First-principles data

formula	symmetry	case	theory	nearest-neighbour Co–O distance, charge state -3 [Å]	Δr(Co) from the lattice site, q = -3 [Å]
HfZrO4	P-1	Co on Hf's site, an ordered alloy	r2SCAN	2.04	0.43